{"formula": "L12 Ni3Sn", "sg": "Pm-3m", "xc": "r2SCAN meta-GGA", "ħω_max [meV]": 34}
{"formula": "CaZnSi", "sg": "P63/mmc", "xc": "r2SCAN meta-GGA", "ħω_max [meV]": 44}
{"formula": "NbW6Mo", "sg": "P4/mmm", "xc": "PBEsol + SOC", "ħω_max [meV]": 32}
{"formula": "La3SnO", "sg": "Pm-3m", "xc": "PBEsol + SOC", "ħω_max [meV]": 48}
{"formula": "Ti4P3", "sg": "I-43d", "xc": "r2SCAN meta-GGA", "ħω_max [meV]": 50}
{"formula": "heazlewoodite-type Ni3Se2", "xc": "r2SCAN meta-GGA", "ħω_max [meV]": 35}
{"formula": "YZnSn", "sg": "P63/mmc", "xc": "r2SCAN meta-GGA", "ħω_max [meV]": 26}
{"formula": "Ti2Ta2In", "sg": "I4/mmm", "xc": "PBEsol + SOC", "ħω_max [meV]": 31}
{"formula": "Sr2Ca2In2N", "sg": "I41/amd", "xc": "r2SCAN meta-GGA", "ħω_max [meV]": 51}
{"formula": "LaIrIn5", "sg": "P4/mmm", "xc": "r2SCAN meta-GGA", "ħω_max [meV]": 23}
{"formula": "Zr2NiAs2", "sg": "P63/mmc", "xc": "r2SCAN meta-GGA", "ħω_max [meV]": 42}
{"formula": "YTaB4", "sg": "P6/mmm", "xc": "PBEsol + SOC", "ħω_max [meV]": 100}
{"formula": "kotulskite (PdTe)", "sg": "P63/mmc", "xc": "r2SCAN meta-GGA", "ħω_max [meV]": 22}
{"formula": "Mg2Si", "sg": "Fm-3m", "case": "n-type carriers", "xc": "PBEsol on HSE06 bands", "remark": "The power factor isn't converged with the carriers' mesh of wavevectors", "ħω_max [meV]": 43}
{"formula": "Pd5SnSi", "sg": "P4/mmm", "xc": "PBEsol + SOC", "ħω_max [meV]": 46}
{"formula": "β-TiCu3", "xc": "r2SCAN meta-GGA", "ħω_max [meV]": 35}
{"formula": "ordered Hf0.25Zr0.75C", "sg": "Pm-3m", "xc": "PBEsol + SOC", "ħω_max [meV]": 84}
{"formula": "ScZrSnC", "sg": "P63mc", "xc": "PBEsol + SOC", "ħω_max [meV]": 71}
{"formula": "Y4Mg3In", "sg": "R-3m", "xc": "r2SCAN meta-GGA", "ħω_max [meV]": 28}
{"formula": "TiPdPtAu", "sg": "I-4m2", "xc": "r2SCAN meta-GGA", "ħω_max [meV]": 30}
{"formula": "Ti4CN3", "sg": "Pm-3m", "xc": "r2SCAN meta-GGA", "ħω_max [meV]": 86}
{"formula": "Ti2MnPt", "sg": "P4/mmm", "xc": "r2SCAN meta-GGA", "ħω_max [meV]": 44}
{"formula": "SrPd2In5", "sg": "Immm", "xc": "r2SCAN meta-GGA", "ħω_max [meV]": 27}
{"formula": "HfZr2N3", "sg": "P-3m1", "xc": "r2SCAN meta-GGA", "ħω_max [meV]": 65}
{"formula": "InAl3As4", "sg": "P-43m", "case": "holes", "xc": "PBEsol on HSE06 bands + SOC", "ħω_max [meV]": 47}
{"formula": "LuAgSn", "sg": "P-62m", "xc": "PBEsol + SOC", "ħω_max [meV]": 24}
{"formula": "YTe3", "sg": "Cmcm", "xc": "PBEsol + SOC", "ħω_max [meV]": 20}
{"formula": "LiNi2Sn", "sg": "Fm-3m", "xc": "r2SCAN meta-GGA", "ħω_max [meV]": 50}
{"formula": "LaRu2As2", "sg": "I4/mmm", "xc": "r2SCAN meta-GGA", "ħω_max [meV]": 35}
{"formula": "Sc2Zr2N3", "sg": "C2/m", "xc": "r2SCAN meta-GGA", "ħω_max [meV]": 69}
{"formula": "Lu3SnC", "sg": "Pm-3m", "xc": "r2SCAN meta-GGA", "ħω_max [meV]": 68}
{"formula": "YVB4", "sg": "Pbam", "xc": "DFT (PBEsol)", "ħω_max [meV]": 110}